* TiW18O38 [C2/m]: r2SCAN meta-GGA ΔHf -2.1 eV per atom
* MgZrN2 [R-3m]: HSE06 hybrid DFT ΔHf -1.5 eV per atom
* Ba3Dy2Ag2O5Te2 [Cmcm]: r2SCAN+rVV10 ΔHf -2.6 eV per atom
* Pb4TiGe3O12 [R-3m]: r2SCAN meta-GGA ΔHf -1.7 eV per atom